Computed values

ωB97M-V//ωB97X-D3(BJ) run on gaseous MoCl(NMe2)⁺, cation of: chloro(dimethylamido)molybdenum finished: lowest-energy spin multiplicity = 4